Calculated properties

compound	symmetry	system	method	remark	result
SnGeO4	Cmmm	+2.25% shear strain between [100] and [001]	GGA-PBEsol	without LO-TO splitting	top optical phonon 776 cm-1
CoNiO2 (cobalt nickel oxide)	P2/m	+2.4% biaxial strain in the (100) plane, other dimensions held	AM05	-	largest spin moment on one atom 2.423 μB